First-principles data

| crystal | system | theory | remark | quadrupole coupling C_Q of ⁶⁷Zn [MHz] |
|---|---|---|---|---|
| amorphous InGaZnO4 of low density (5.53 g/cm³) | Zn atom (bonded to 4 O; 3.06 Å from the defect) at an O vacancy holding one H (charge +1; as H on metal; the missing O was bonded to 1 Ga and 2 Zn; nearest metals Ga at 1.7 Å, Zn at 1.8 Å, Zn at 2.4 Å, Zn at 3.3 Å and Zn at 3.4 Å) | HSE06 on r2SCAN geometries | such values missed their lab check; a learned potential made the glass | 18.1 |